Computed values

Task: estimate the DFT (r2SCAN) result for a Mo atom occupying a vanadium lattice site in V4AlSe8 [F-43m] (substitution level 1/8).
Answer: avg. dopant–NN distance (9 neighbors) 2.718 angstrom

Q: What does r2SCAN+rVV10 give for a Sb atom occupying a Te lattice site (9-fold site) in WSnS2Te2 [Cm] (substitution level 1/12)?
A: The avg. dopant–NN distance (9 neighbors) is 3.262 angstrom and the atomic volume change ΔΩ/Ω_0 is 3.943 %.